RbUCl4 [No. 15] by HSE06 -> theoretical minimum direct band gap 0.89 eV
CuScSnTe2Se [No. 63] by HSE06 -> theoretical minimum direct band gap 1.48 eV, theoretical band gap in the presence of spin-orbit coupling 1.10 eV, theoretical direct gap Eg,dir with spin-orbit coupling included 1.34 eV